First-principles data

GGA-PBEsol run on TaWC₂ (Pmm2, orthorhombic) finished: atomic volume = 10.8 A^3/atom